| Compound | System | Theory | Remark | Distance from W to its nearest neighbor [angstrom] |
|---|---|---|---|---|
| an extra W atom in amorphous SiOₓ with x = 1.5 | charge 0, mean over cells' lowest sites | r2SCAN meta-GGA | this method missed its lab check; the glass is a bond-switching model | 2.08 |